Simulation summary

According to a collision-limit estimate on PBE0-D3(BJ), the gas-phase reaction PMe2(NiPr2) → PMe2 + NiPr2 (remark: not checked against measurements) has a log10 of an upper bound on the high-pressure rate constant in s⁻¹ (200 °C) of -9.6, a log10 of an upper bound on the high-pressure rate constant in s⁻¹ (300 °C) of -4.3 and a log10 of an upper bound on the high-pressure rate constant in s⁻¹ (400 °C) of -0.7. According to transition-state theory on ωB97M-V//r2SCAN+rVV10, the reaction OH* + PhSH → SPh* + H2O (PhSH = benzenethiol) on methylated amorphous SiO2 (a model of SiOCH), with 2.8 Si-CH3 and 1.4 OH per nm² (1.45 nm² cell, gas at 10 Pa) (remark: r2SCAN+rVV10 missed its lab check on sticking probabilities; one patch of a glass that a learned potential made; the slab may have a lower form) has a log10 of the net rate per site in s⁻¹, ignoring competing reactions (150 °C) of -14.6, a log10 of the net rate per site in s⁻¹, ignoring competing reactions (250 °C) of -12.0, a log10 of the net rate per site in s⁻¹, ignoring competing reactions (350 °C) of -10.3 and a log10 of the net rate per site in s⁻¹, ignoring competing reactions (450 °C) of -9.0.